## valentinite (antimony trioxide)
PBE+D3(BJ) results
remark: doubtful: it includes the strain energy of another functional's geometry
ΔH_f: -1.20 eV per atom
observed: formation enthalpy -1417 kJ/mol for Sb4O6 (orthorhombic, single crystal, 298 K)

## WVS4 (space group P-6m2), +3% biaxial strain in the (10-10) plane
PBE+D3(BJ) results
calculated bandgap energy: 0.00 eV

## ZrSiC2 (space group P3m1, no. 156)
GGA-PBE results
effective mass of electrons: 0.51 m_0

## ZnSnO2 (space group P4mm)
optB88-vdW results
elastic modulus C11: 86.11 GPa
elastic modulus C12: 83.89 GPa
elastic modulus C13: 5.54 GPa
elastic modulus C33: 8.23 GPa
elastic modulus C44: -8.56 GPa